Calculated properties

Compound	System	Functional	Remark	Mean ICOHP of the intact back bonds to Rh before the modification (surface Rh bonded to 3 H of the added atoms) [eV]	Mean ICOHP of the intact back bonds to Rh after the modification (surface Rh bonded to 3 H of the added atoms) [eV]
H-covered Rh(100) at a coverage of 20.9 H atoms/nm², starting from the clean surface	1.15 nm² cell	r2SCAN+rVV10	from a provisional projection; its electronic state is in doubt; r2SCAN+rVV10's magnetism here may be an artefact	-1.33	-1.11